MoCl5 adsorbed on a full inhibitor layer of butanal (bound by butanal → C4H7O* + ½ H2; 4.0 per nm²), less one molecule per cell, on bare W(110) (1.48 nm² cell, gas at 10 Pa) was studied in transition-state theory on optB88-vdW//r2SCAN+rVV10 (remark: not checked against measurements; the inhibitors move aside, over an unknown barrier; with estimated vibrations), where its common logarithm of the fraction of sites occupied by the intact molecule at equilibrium at 400 °C, disregarding reactions equals 0.0.

RuO4 adsorbed on a full inhibitor layer of octylphosphonic acid (bound by OctPO3H2 → PC8H18O3* + ½ H2; 5.7 per nm²), less one molecule per cell, on clean Ru(0001) surface (1.57 nm² cell, gas at 10 Pa) was studied in transition-state theory on optB88-vdW//r2SCAN+rVV10 (remark: not checked against measurements; the adsorbed precursor is ionized, so this holds only at about one per cell; the reference layer relaxed to a lower form; with estimated vibrations), where its common logarithm of the fraction of sites occupied by the intact molecule at equilibrium at 250 °C, disregarding reactions equals 0.0.